Computed values

pristine cobalt (0001) substrate, N atom (bonded to 2 C) of intact adsorbed 1,2,4-triazole, at a coverage of 1.19/nm²; RPBE ΔSCF on r2SCAN+rVV10 geometries (remark: its lab check passed, but had no case like this; a charge-transfer final state, so the main line may lie higher); N 1s BE (vs. EF, one-point calibration to experiment): 399.05 eV
clean, distorted cubic TaN(100) surface, surface N atom (bonded to 4 Ta, and to Si of the adsorbate; 0.3 Å above the adsorbate-free surface's top heavy atom) beside intact adsorbed SiH2Cl2, at a coverage of 0.65/nm²; r2SCAN ΔSCF on r2SCAN+rVV10 geometries (remark: its lab check passed, but had no case like this; the thin slab distorts; the surface is metastable, as it has a lower form; the slab is probably too thin, so it may be 0.4 eV off; at best metastable, as a reacted form is lower); N 1s BE (vs. EF, one-point calibration to experiment): 398.31 eV; N 1s chemical shift referenced to the substrate's own N 1s line: -0.11 eV; N 1s XPS shift due to initial-state effects, measured from the substrate's own peak: -0.48 eV; relaxation contribution to the N 1s chemical shift with respect to the substrate peak: 0.37 eV
α-cristobalite SiO2(101) with 4.9 Q³ silanols/nm², N atom (in C2H9N2Si; bonded to 2 C and Si; accepting an H bond from O) of the adsorbed product of the step O-SiH(NMe2)2* + NH3 → O-SiH(NH2)(NMe2)* + HNMe2 (earlier: SiH(NMe2)3 binds at O-H and loses NMe2 as HNMe2), at a coverage of 0.61/nm²; HSE06 ΔSCF on r2SCAN+rVV10 geometries (remark: its lab check passed, but had no case like this; the product may have lower forms); binding energy Eb of the nitrogen 1s level with respect to the vacuum level of the surface without adsorbates (calibrated to one measured line): 404.43 eV
(001)-oriented anatase TiO2 after surface hydroxylation (4.7 × 10¹⁴ terminal OH groups/cm²), N atom (in C11H24N3Zr; bonded to 2 C and Zr; N-C 1.44 to 1.45 Å, N-Zr 2.11 Å) of reacted ZrCp(NMe2)3 (turned into C11H24N3Zr (with H from the slab, on O)), at a coverage of 0.78/nm²; r2SCAN ΔSCF on r2SCAN+rVV10 geometries (remark: its lab check passed, but had no case like this; the real surface's full reconstruction is left out; other products may be lower); binding energy Eb of the nitrogen 1s level with respect to the vacuum level of the surface without adsorbates (calibrated to one measured line): 402.43 eV
GaN(10-10) (clean surface), N atom (bonded to N and O) of intact adsorbed N2O, at a coverage of 1.01/nm²; HSE06 ΔSCF on r2SCAN+rVV10 geometries (remark: its lab check passed, but had no case like this; less sure, as electrons probably drifted into a level that the hole pulls down); binding energy Eb of the nitrogen 1s level with respect to the vacuum level of the surface without adsorbates (calibrated to one measured line): 405.60 eV; N 1s chemical shift referenced to the substrate's own N 1s line: 3.81 eV
clean m-HfO2(001), N atom (bonded to 2 C and Hf, and to Hf of the surface; one of 2 alike) of intact adsorbed Hf(NMe2)4, at a coverage of 0.95/nm²; PBEsol ΔSCF on r2SCAN+rVV10 geometries (remark: its lab check passed, but had no case like this; the surface is metastable, as it has a lower form; partly dissociated, with a bond stretched by over 18%; includes a rearrangement of the slab); binding energy Eb of the nitrogen 1s level with respect to the vacuum level of the surface without adsorbates (calibrated to one measured line): 403.38 eV
pristine tantalum (110) substrate, N atom (in NH; bonded to H, and to 4 Ta of the surface) of the adsorbed product of the step NH2* → NH* + H* (earlier: NH2 is adsorbed alone), at a coverage of 0.81/nm²; RPBE ΔSCF on r2SCAN+rVV10 geometries (remark: the product may have lower forms); N 1s BE (vs. EF, one-point calibration to experiment): 397.38 eV
amorphous Ta2O5 with 4.7 OH per nm², N atom (in C4H14N2OZr; bonded to H, 2 C and Zr; donating an H bond to O) of the adsorbed product of the step O-Zr(NMe2)3* + H2O → O-Zr(NMe2)2(OH)* + HNMe2 (earlier: Zr(NMe2)4 binds at O-H and loses NMe2 as HNMe2), coverage 0.79 per nm²; PBEsol ΔSCF on r2SCAN+rVV10 geometries (remark: its lab check passed, but had no case like this; one small patch, and a learned potential made the glass; the surface is metastable, as it has a lower form; one NMe2 had taken a further hydrogen beforehand, which the equation doesn't show; the product may have lower forms); binding energy Eb of the nitrogen 1s level with respect to the vacuum level of the surface without adsorbates (calibrated to one measured line): 404.76 eV
bare diamond(100), with symmetric dimers (2×1), N atom (in C4H12NSi; bonded to 2 C and Si) of reacted SiMe3(NMe2) (split into C4H12NSi (on C) and CH3 (on C)), coverage 0.99 per nm²; HSE06 ΔSCF on r2SCAN+rVV10 geometries (remark: its lab check passed, but had no case like this; other products may be lower); binding energy Eb of the nitrogen 1s level with respect to the vacuum level of the surface without adsorbates (calibrated to one measured line): 404.04 eV
pristine copper (111) substrate, N atom (bonded to 2 C and Ge, and to Cu of the surface) of intact adsorbed Ge(NMe2)4, at a coverage of 1.14/nm²; RPBE ΔSCF on r2SCAN+rVV10 geometries (remark: its lab check passed, but had no case like this; the hole is probably overscreened in this small cell); N 1s BE (vs. EF, one-point calibration to experiment): 399.39 eV
amorphous Al2O3 with a surface OH density of 7.2 nm⁻², N atom (in C8H25N4Zr; bonded to H, 2 C and Zr) of reacted Zr(NMe2)4 (turned into C8H25N4Zr (with H from the slab, on O)), at a coverage of 0.45/nm²; PBEsol ΔSCF on r2SCAN+rVV10 geometries (remark: its lab check passed, but had no case like this; one small patch, and a learned potential made the glass; the surface is metastable, as it has a lower form; other products may be lower); binding energy Eb of the nitrogen 1s level with respect to the vacuum level of the surface without adsorbates (calibrated to one measured line): 404.44 eV
clean β-Si3N4(0001) surface, surface N atom (bonded to 2 Si, and to 2 B of the adsorbate; 0.1 Å below the adsorbate-free surface's top heavy atom) beside reacted B2H6 (split into B2H5 (on N and Si) and H (on Si)), at a coverage of 0.67/nm²; HSE06 ΔSCF on r2SCAN+rVV10 geometries (remark: its lab check passed, but had no case like this; the surface is metastable, as it has a lower form; other products may be lower); binding energy Eb of the nitrogen 1s level with respect to the vacuum level of the surface without adsorbates (calibrated to one measured line): 404.87 eV; N 1s chemical shift referenced to the substrate's own N 1s line: 2.21 eV
pristine molybdenum (110) substrate, N atom (in C2H6N; bonded to 2 C, and to 2 Mo of the surface; one of 2 alike) of the adsorbed product of the step Ti(NMe2)3* → Ti(NMe2)2* + NMe2* (earlier: Ti(NMe2)4 dissociates at its bond to NMe2), at a coverage of 0.89/nm²; PBEsol ΔSCF on r2SCAN+rVV10 geometries (remark: its lab check passed, but had no case like this; the product may have lower forms); N 1s BE (vs. EF, one-point calibration to experiment): 398.64 eV
AlN(10-10) (clean surface), N atom (in C10H24N3W; bonded to C and W, and to Al of the surface) of reacted W(NtBu)2(NMe2)2 (split into C10H24N3W (on Al and N) and C2H6N (on Al)), at a coverage of 0.59/nm²; PBEsol ΔSCF on r2SCAN+rVV10 geometries (remark: its lab check passed, but had no case like this; other products may be lower); binding energy Eb of the nitrogen 1s level with respect to the vacuum level of the surface without adsorbates (calibrated to one measured line): 402.76 eV; N 1s chemical shift referenced to the substrate's own N 1s line: 1.41 eV
hydroxylated (0001) surface of hexagonal La2O3 with 10.0 OH groups per nm², N atom (in C4H12N2Zr; bonded to 2 C and Zr; one of 2 alike) of the adsorbed product of the step O-H* + O-Zr(NMe2)3* → (O)2Zr(NMe2)2* + HNMe2 (earlier: Zr(NMe2)4 binds at O-H and loses NMe2 as HNMe2), at a coverage of 0.83/nm²; r2SCAN ΔSCF on r2SCAN+rVV10 geometries (remark: its lab check passed, but had no case like this; one of several forms of this termination; the surface is metastable, as it has a lower form; the product may have lower forms; a little less sure, as it converged slowly); binding energy Eb of the nitrogen 1s level with respect to the vacuum level of the surface without adsorbates (calibrated to one measured line): 400.90 eV
monoclinic ZrO2(010) sandwiched between TiN(001) electrodes, N atom (bonded to 5 Ti at 2.03 to 2.20 Å; 2.9 Å from the defect's centre; in the electrode's outer plane) at O on N's site (in the electrode's outer plane) in a stack; r2SCAN ΔSCF (remark: atoms' shifts narrowly missed their lab check; one small model of the interface; the stack has a lower, rebuilt form; the stack's own moments are left out); Fermi-level-referenced N 1s binding energy (calibrated with one measured line): 396.55 eV; N 1s binding energy shift with respect to the average peak position within the electrode without the defect: -0.48 eV
pristine iridium (111) substrate, N atom (in C4H12N2Si; bonded to 2 C and Si) of reacted SiH2(NMe2)2 (split into C4H12N2Si (on Ir) and 2 × H (on Ir)), at a coverage of 0.98/nm²; r2SCAN ΔSCF on r2SCAN+rVV10 geometries (remark: its lab check passed, but had no case like this; other products may be lower); N 1s BE (vs. EF, one-point calibration to experiment): 398.17 eV
hydroxylated hexagonal (wurtzite) ZnO(10-10) with terminal OH at 3.0, bridging OH at 3.0 and H2O at 3.0 per nm², N atom (in C6H18N3Sn; bonded to 2 C and Sn; one of 2 alike) of the adsorbed product of the step O-H* + Sn(NMe2)4 → O-Sn(NMe2)3* + HNMe2, at a coverage of 0.75/nm²; HSE06 ΔSCF on r2SCAN+rVV10 geometries (remark: its lab check passed, but had no case like this; the product may have lower forms); binding energy Eb of the nitrogen 1s level with respect to the vacuum level of the surface without adsorbates (calibrated to one measured line): 402.37 eV
clean Ge(100)-p(2×2) with buckled dimers, N atom (in C2H6N; bonded to 2 C, and to Ge of the surface) of reacted Sn(NMe2)4 (split into C6H18N3Sn (on Ge) and C2H6N (on Ge)), at a coverage of 0.78/nm²; r2SCAN ΔSCF on r2SCAN+rVV10 geometries (remark: its lab check passed, but had no case like this; other products may be lower); binding energy Eb of the nitrogen 1s level with respect to the vacuum level of the surface without adsorbates (calibrated to one measured line): 402.65 eV
Si(100)-2×1 surface saturated with H–Si–Si–OH dimers, all oriented the same way within a row, N atom (bonded to 2 C and Al; accepting an H bond from O) of intact adsorbed Al(NMe2)3, at a coverage of 0.85/nm²; PBEsol ΔSCF on r2SCAN+rVV10 geometries (remark: its lab check passed, but had no case like this; the surface is metastable, as it has a lower form; at best metastable, as a reacted form is lower); binding energy Eb of the nitrogen 1s level with respect to the vacuum level of the surface without adsorbates (calibrated to one measured line): 402.55 eV
amorphous HfO2 on amorphous InGaZn4O7, added N atom (bonded to 1 Ga at 1.87 Å, 2 Zn at 1.97 to 2.04 Å and 1 Hf at 2.08 Å; 0.9 Å into the amorphous InGaZn4O7 from the interface) at an O vacancy with added N (charge -1; 0.9 Å into the amorphous InGaZn4O7 from the interface) in a stack; PBEsol ΔSCF on HSE06 geometries (remark: atoms' shifts narrowly missed their lab check; one small model of the interface); N 1s core level to amorphous InGaZn4O7 VBM energy separation (calibrated to one measured peak): 394.83 eV
pristine tungsten (110) substrate, N atom (bonded to 2 C and Zr, and to W of the surface; one of 3 alike) of intact adsorbed Zr(NMe2)4, at a coverage of 0.88/nm²; r2SCAN ΔSCF on r2SCAN+rVV10 geometries (remark: its lab check passed, but had no case like this; at best metastable, as a reacted form is lower); N 1s BE (vs. EF, one-point calibration to experiment): 398.64 eV
MIM structure with a monoclinic HfO2(010) dielectric, TiN(001) electrodes and 7.5 × 10¹⁴ cm⁻² of excess O, N atom (bonded to 1 C at 1.42 Å and 4 Ti at 2.16 to 2.22 Å; bonded to the added C; in the electrode's outer plane) at C on O's site (1.0 Å outside the electrode's outer plane) in a stack; r2SCAN ΔSCF (remark: atoms' shifts narrowly missed their lab check; one small model of the interface; includes a wider rearrangement of the stack; atoms move off their sites); Fermi-level-referenced N 1s binding energy (calibrated with one measured line): 397.68 eV; N 1s binding energy shift with respect to the average peak position within the electrode without the defect: 0.62 eV
amorphous InGaZnO4 with an amorphous Al2O3 overlayer, added N atom (bonded to 3 Al at 1.82 to 2.00 Å and 1 In at 2.16 Å; 2.6 Å into the amorphous Al2O3 from the interface) at an O vacancy with added N (charge -1; 2.6 Å into the amorphous Al2O3 from the interface) in a stack; r2SCAN ΔSCF on HSE06 geometries (remark: atoms' shifts narrowly missed their lab check; one small model of the interface; includes a wider rearrangement of the stack); core-level N 1s binding energy (on a scale that puts the mean O 1s line of the amorphous Al2O3 at 531 eV, calibrated to one measured line of each element): 396.13 eV